Simulation summary

Al on Si's site next to B on Si's site in diamond cubic Si in Fd-3m (charge -1, spin 1/2, about C3v symmetry, nucleus: Si with 1 B at 2.04 Å and 3 Si at 2.39 to 2.40 Å, 2.04 Å from the atom with the most spin, mean of 3 alike) was studied in PBEsol on HSE06 geometries (remark: probably depends on the cell's size; rough, as it's sensitive to the k-mesh; the isotropic part lacks core polarization), where its isotropic ²⁹Si hyperfine coupling a equals 4.75 MHz and its axial ²⁹Si hyperfine coupling b (A∥ = a + 2b) equals -1.48 MHz.